| compound | space group | theory | formation energy [eV per atom] |
|---|---|---|---|
| monoclinic Ta₄CO | C2/m | DFT (r2SCAN) | -0.9 |
| tetragonal HfBa₂S₂Se₂ | I4/mmm | rVV10+SOC | -2.0 |